r2SCAN+U run on Ba3O9UZr2 [P-3m1, no. 164] finished: hole mass (in the ab plane) = 3.0 m_e
r2SCAN meta-GGA run on KNa2Pu2O7 [Cmcm] finished: hole mass (along a) = 2.2 m_e, hole mass (along c) = 6.2 m_e, hole mass (along b) = 23 m_e
r2SCAN meta-GGA run on Ga2Mo3O12 [Pbcn, no. 60] finished: hole mass (along c) = 5.0 m_e, hole mass (along b) = 5.4 m_e, hole mass (along a) = 7.2 m_e
r2SCAN meta-GGA run on NiSi64 [R-3m, no. 166] finished: hole mass (in the ab plane) = 0.25 m_e, hole mass (along c) = 1.0 m_e
r2SCAN+rVV10 run on C8H12N2O6 [P21/c] finished: hole mass (at 2° from [101]) = 3.2 m_e, hole mass (along b) = 22 m_e
r2SCAN meta-GGA run on FeH4Rb [C2/m, no. 12] finished: hole mass (along c) = 1.9 m_e
r2SCAN meta-GGA run on CaF6Se [R-3, no. 148] finished: hole mass (in the ab plane) = 4.0 m_e, hole mass (along c) = 3.1 m_e
r2SCAN meta-GGA run on AgLuSe2 [P2_12_12_1, no. 19] finished: hole mass (along b) = 0.45 m_e, hole mass (along c) = 0.63 m_e, hole mass (along a) = 0.97 m_e
r2SCAN meta-GGA run on GaO6PaSr2 [P2_1/c, no. 14] finished: hole mass (at 16° from c) = 1.4 m_e, hole mass (along b) = 1.5 m_e, hole mass (at 16° from the normal to the bc plane) = 2.3 m_e
r2SCAN meta-GGA run on CaO3S [Ama2, no. 40] finished: hole mass (along b) = 1.3 m_e, hole mass (along c) = 3.2 m_e
r2SCAN meta-GGA run on Ba2DyNpO6 [C2/m] finished: hole mass (at 11° from c) = 4.5 m_e, hole mass (at 11° from the normal to the bc plane) = 23 m_e, hole mass (along b) = 40 m_e
r2SCAN+rVV10 run on C6H10Cl6N4Sn [P2_1/c, no. 14] finished: hole mass (along b) = 2.7 m_e, hole mass (at 6° from c) = 3.5 m_e, hole mass (at 6° from the normal to the bc plane) = 13 m_e
r2SCAN meta-GGA run on In3Na3O8Pb [R-3m, no. 166] finished: hole mass (in the ab plane) = 2.9 m_e, hole mass (along c) = 7.9 m_e
r2SCAN+U+rVV10 run on I4MgMn [R-3m, no. 166] finished: hole mass (in the ab plane) = 1.3 m_e
r2SCAN+rVV10 run on MoSe2Te2W [P-3m1, no. 164] finished: hole mass (in the ab plane) = 0.91 m_e
r2SCAN+rVV10 run on BiMgInBr6 [P-31c] finished: hole mass (in the ab plane) = 1.2 m_e, hole mass (along c) = 0.56 m_e
r2SCAN meta-GGA run on AgO2Rh [P6_3/mmc, no. 194] finished: hole mass (in the ab plane) = 2.9 m_e, hole mass (along c) = 2.2 m_e
r2SCAN meta-GGA run on Cu2Mg3Si4O14 [C2/c] finished: hole mass (along c) = 3.2 m_e, hole mass (along b) = 47 m_e
r2SCAN+rVV10 run on BrSrTeTl [R3m, no. 160] finished: hole mass (in the ab plane) = 1.2 m_e, hole mass (along c) = 0.43 m_e
r2SCAN meta-GGA run on hollandite TiO2 [I4/m] finished: hole mass (in the ab plane) = 2.5 m_e, hole mass (along c) = 4.5 m_e [experimental value: TiO2 (anatase, I41/amd): hole mass 0.8 m_e, hole mass 0.8 m_e (298 K)]
r2SCAN+rVV10 run on AlCs6Sb3 [P2_1/m, no. 11] finished: hole mass (at 4° from the normal to the ab plane) = 1.2 m_e, hole mass (along b) = 1.5 m_e, hole mass (at 4° from a) = 1.9 m_e
r2SCAN meta-GGA run on Cl2Ga2O5Sr3 [P2_12_12_1, no. 19] finished: hole mass (along c) = 11 m_e, hole mass (along a) = 15 m_e, hole mass (along b) = 18 m_e
r2SCAN meta-GGA run on Ba2CaO8P2 [C2/m, no. 12] finished: hole mass (at 3° from c) = 3.7 m_e, hole mass (at 3° from the normal to the bc plane) = 8.6 m_e, hole mass (along b) = 8.8 m_e
r2SCAN meta-GGA run on Ho3ONSe2 [C2/m] finished: hole mass (along b) = 0.73 m_e, hole mass (at 17° from a) = 0.88 m_e, hole mass (at 17° from the normal to the ab plane) = 2.5 m_e